{"formula": "tetragonal VIr(101)", "case": "13.1 Å thick", "xc": "PBEsol", "density of states within about 0.2 eV of the Fermi level [states/eV per atom]": 0.848}
{"formula": "Sn2SbSe4", "sg": "Fdd2", "case": "(100) surface, 3.5 Å film", "xc": "PBEsol", "density of states within about 0.2 eV of the Fermi level [states/eV per atom]": 0.309}